We ran LAK on r²SCAN geometries on an O atom (bonded to 2 Ga and 1 Zn at 1.82 to 2.07 Å) in low-density a-InGaZnO₄ (ρ = 5.24 g/cm³) (quenched sample no. 2, free of defects) (remark: such values missed their lab check; a learned potential made the glass; the sign means little, as η is near 1) and found that its nuclear quadrupole coupling constant C_Q of ¹⁷O is -4.48 MHz.
We ran DFT (r2SCAN) on an O atom (bonded to 2 In and 1 Ga; 3.19 Å from the defect) at interstitial H (charge -1; as a hydroxyl; nearest metals Zn at 2.3 Å, In at 2.5 Å, Ga at 2.6 Å, In at 2.8 Å and In at 3.4 Å) in amorphous oxide with a metal composition of In:Ga:Zn = 3:2:1 (remark: such values missed their lab check; a learned potential made the glass; it may ionize in a larger cell; metals trap two of the electrons, and in HSE06 such forms are almost never as stable as charge +1) and found that its nuclear quadrupole coupling constant C_Q of ¹⁷O is 5.59 MHz and its EFG asymmetry parameter η is 0.45.
We ran HSE06 on r²SCAN geometries on an O atom (bonded to 1 Ga and 3 Zn; 3.56 Å from the defect) at interstitial H (charge +1; as a hydroxyl; nearest metals Ga at 2.5 Å, Zn at 2.5 Å, Zn at 2.5 Å, Zn at 2.6 Å and Zn at 2.9 Å) in amorphous oxide with a metal composition of In:Ga:Zn = 1:1:4 (remark: such values missed their lab check; a learned potential made the glass) and found that its nuclear quadrupole coupling constant C_Q of ¹⁷O is -3.34 MHz.
We ran DFT (r2SCAN) on an O atom (bonded to 3 In and 1 Ga at 1.91 to 2.22 Å) in amorphous oxide with a metal composition of In:Ga:Zn = 2:1:1 (quenched sample no. 4, free of defects) (remark: such values missed their lab check; a learned potential made the glass) and found that its nuclear quadrupole coupling constant C_Q of ¹⁷O is 3.66 MHz and its EFG asymmetry parameter η is 0.30.
When an O atom (bonded to 1 In and 3 Zn; 3.40 Å from the defect) at interstitial H (charge +1; as a hydroxyl; nearest metals Ga at 2.5 Å, Ga at 2.5 Å, In at 2.6 Å, Ga at 2.9 Å and Ga at 3.3 Å) in amorphous oxide with a metal composition of In:Ga:Zn = 1:2:1 is calculated with LAK on r²SCAN geometries (remark: such values missed their lab check; a learned potential made the glass), the nuclear quadrupole coupling constant C_Q of ¹⁷O is -2.48 MHz.
When an O atom (bonded to 1 In and 2 Zn; to 1 In and 3 Zn without the defect; 2.95 Å from the defect) at an O vacancy holding two H (charge +2; as one H on metal and a hydroxyl; the missing O was bonded to 3 In and 1 Zn; nearest metals In at 2.0 Å, Zn at 2.1 Å, In at 2.3 Å, In at 2.7 Å and Ga at 3.1 Å) in amorphous oxide with a metal composition of In:Ga:Zn = 4:2:3 is calculated with DFT (r2SCAN) (remark: such values missed their lab check; a learned potential made the glass), the nuclear quadrupole coupling constant C_Q of ¹⁷O is 4.00 MHz and the EFG asymmetry parameter η is 0.65.
When an O atom (bonded to 2 In and 1 Zn; 2.41 Å from the defect) at interstitial H (charge -1; as a hydroxyl; nearest metals In at 2.6 Å, In at 2.6 Å, Ga at 2.7 Å, Zn at 2.8 Å and In at 3.1 Å) in amorphous oxide with a metal composition of In:Ga:Zn = 3:1:2 is calculated with DFT (r2SCAN) (remark: such values missed their lab check; a learned potential made the glass; it may ionize in a larger cell; metals trap two of the electrons, and in HSE06 such forms are almost never as stable as charge +1), the nuclear quadrupole coupling constant C_Q of ¹⁷O is 2.91 MHz and the EFG asymmetry parameter η is 0.42.
We ran LAK on r²SCAN geometries on an O atom (bonded to 3 In; 2.68 Å from the defect) at interstitial H (charge -1; as H on metal; nearest metals In at 1.8 Å, In at 1.8 Å, In at 3.2 Å, In at 3.3 Å and In at 3.5 Å) in amorphous oxide with a metal composition of In:Ga:Zn = 10:1:1 (remark: such values missed their lab check; a learned potential made the glass; usually not the lowest form at this charge; includes a lasting rearrangement of the glass) and found that its nuclear quadrupole coupling constant C_Q of ¹⁷O is 2.85 MHz.
When an O atom (bonded to 2 In and 2 Zn; 3.90 Å from the defect) at interstitial H (charge -1; as a hydroxyl; nearest metals In at 2.6 Å, Zn at 2.6 Å, In at 2.7 Å, Zn at 2.7 Å and In at 2.8 Å) in amorphous oxide with a metal composition of In:Ga:Zn = 5:1:6 is calculated with LAK on r²SCAN geometries (remark: such values missed their lab check; a learned potential made the glass; the structure isn't a minimum in HSE06; it may ionize in a larger cell; metals trap two of the electrons, and in HSE06 such forms are almost never as stable as charge +1), the nuclear quadrupole coupling constant C_Q of ¹⁷O is -2.36 MHz.
We ran DFT (r2SCAN) on an O atom (bonded to 3 In and 1 Zn at 2.03 to 2.21 Å) in amorphous In-Zn oxide (In:Zn = 5:1) (defect-free, quenched sample 2) (remark: such values missed their lab check; a learned potential made the glass) and found that its nuclear quadrupole coupling constant C_Q of ¹⁷O is -1.68 MHz and its EFG asymmetry parameter η is 0.61.
We ran DFT (r2SCAN) on an O atom (bonded to 3 Ga; 2.84 Å from the defect) at interstitial H (charge +1; as a hydroxyl; nearest metals Ga at 2.4 Å, Ga at 2.5 Å, Ga at 3.0 Å, Ga at 3.3 Å and Ga at 3.4 Å) in amorphous Ga2O3 (remark: such values missed their lab check; a learned potential made the glass) and found that its nuclear quadrupole coupling constant C_Q of ¹⁷O is 6.03 MHz and its EFG asymmetry parameter η is 0.40.
When an O atom (bonded to 2 In and 2 Ga at 1.89 to 2.15 Å) in indium gallium oxide (amorphous, 1 In per 1 Ga) (quenched sample no. 2, free of defects) is calculated with r²SCAN with semicore states (remark: such values missed their lab check; a learned potential made the glass), the nuclear quadrupole coupling constant C_Q of ¹⁷O is 1.45 MHz.
We ran HSE06 on r²SCAN geometries on an O atom (neighbours In at 2.06 Å (which has 5 O), In at 2.12 Å (5 O), In at 2.14 Å (5 O); 2.24 Å from the defect) at an O vacancy (charge +2; the missing O was bonded to 4 In; nearest metals In at 2.3 Å, In at 2.3 Å, In at 2.5 Å, In at 2.6 Å and Ga at 3.7 Å) in amorphous oxide with a metal composition of In:Ga:Zn = 4:1:1 (remark: such values missed their lab check; a learned potential made the glass) and found that its nuclear quadrupole coupling constant C_Q of ¹⁷O is 5.90 MHz and its EFG asymmetry parameter η is 0.05.
When an O atom (bonded to 2 Ga and 1 Zn at 1.81 to 1.94 Å) in amorphous oxide with a metal composition of In:Ga:Zn = 1:4:1 (quenched sample no. 2, free of defects) is calculated with r²SCAN with semicore states (remark: such values missed their lab check; a learned potential made the glass), the nuclear quadrupole coupling constant C_Q of ¹⁷O is 4.82 MHz.
When an O atom (bonded to 1 In, 1 Ga and 2 Zn; to 1 In, 1 Ga and 1 Zn without the defect; 3.31 Å from the defect) at an O vacancy (charge +2; the missing O was bonded to 2 Ga and 1 Zn; nearest metals Ga at 2.1 Å, Zn at 2.4 Å, Zn at 3.1 Å, Ga at 3.2 Å and Zn at 3.5 Å) in amorphous oxide with a metal composition of In:Ga:Zn = 1:1:2 is calculated with HSE06 on r²SCAN geometries (remark: such values missed their lab check; a learned potential made the glass), the nuclear quadrupole coupling constant C_Q of ¹⁷O is 4.24 MHz.
When an O atom (bonded to 4 In; 3.60 Å from the defect) at an O vacancy (charge 0; the missing O was bonded to 3 In and 1 Ga; nearest metals In at 1.7 Å, In at 2.0 Å, Ga at 2.2 Å, In at 2.7 Å and Ga at 3.3 Å) in indium gallium oxide (amorphous, 2 In per 1 Ga) is calculated with HSE06 on r²SCAN geometries (remark: such values missed their lab check; a learned potential made the glass; includes a lasting rearrangement of the glass), the nuclear quadrupole coupling constant C_Q of ¹⁷O is 2.36 MHz.